1. NV⁻ in diamond at (+2, +0.6, 0)% strain: r2SCAN energies of spin-polarised determinants zero-spin state above the triplet 0.27 eV
2. NV⁻ in strained 3C-SiC with ε = (+2, +2, −1)%: r2SCAN with broken-symmetry determinants zero-spin state above the triplet 0.17 eV
3. [OV]⁰ point defect in the 3C polytype of SiC at (0, 0, −1) percent strain: r2SCAN with broken-symmetry determinants zero-spin state above the triplet 0.19 eV